Computed values

Q: What does GGA-PBEsol give for orthorhombic Mg₂VO₃ in Immm (+2% [010] uniaxial strain)?
A: The mean electron effective mass is 0.38 m_e.

Task: estimate the PET-MAD-S 1.6 (machine-learned potential) result for tetragonal Nb₂AlW₁₂ in I4/m.
Answer: volume 16.1 Å³/atom

Task: estimate the HSE result for cubic NaAg₂AlF₆ in Fm3̄m (4.5 GPa).
Answer: mean electron effective mass 0.50 m_e

Q: What does GGA-PBEsol give for rhombohedral Sn₄SO₇ in R3 (shear strain of +3% between the [0001] and [11̄00] directions) (remark: doubtful: the gap is so narrow that the bands may be crossed or inverted)?
A: The calculated band gap is 0.13 eV.

Q: What does N12 give for WAlO4 in Imm2 (remark: doubtful: it includes the strain energy of another functional's geometry)?
A: The energy relative to the Cmmm order is 62.69 meV/atom.

Task: estimate the r²SCAN result for hexagonal Zr₂FeN in P6₃/mmc.
Answer: density of states within about 0.2 eV of the Fermi level 0.446 states/eV per atom, spin polarisation near the Fermi level 10.76 % and largest spin moment on one atom 2.306 μB

Task: estimate the HSE06+D3(BJ) result for C12H12Cl4N2Pt in P-1.
Answer: mean electron effective mass 0.95 m_e

Task: estimate the SevenNet-l3i5 (machine-learned potential) result for trigonal TaCr₃Al₂C₂ in P3m1 (remark: without LO-TO splitting).
Answer: highest zone-center phonon frequency 633 cm-1

Q: What does GGA-PBEsol give for monoclinic Ca₂Ru₃O₈ in C2/m?
A: The lowest optical phonon at the zone centre (negative if imaginary) is 118.7 cm⁻¹.

Task: estimate the EAM (force field) result for orthorhombic W₃Mo₄ in Fmm2 (6 GPa).
Answer: volume 15.5 Å³/atom

Q: What does GGA-PBEsol give for TiWN2 in P3m1 (+0.8% uniaxial strain along [1-100])?
A: The lattice constant a is 3.066 Å, the lattice constant c is 11.62 Å, the density is 9.171 g/cm³, the mean distance to the nearest neighbour is 1.942 Å, the shortest distance from W to its first shell of neighbours is 1.936 Å and the longest distance from W to its first shell of neighbours is 2.086 Å.

Q: What does GGA-PBEsol give for ZrNbO4 in R-3m (-1% uniaxial strain along [0001])?
A: The density of states within about 0.2 eV of the Fermi level is 0.946 states/eV per atom, the energy relative to the unstrained cell is 0.134 meV/atom and the uniaxial stress, positive in tension is -1.121 GPa.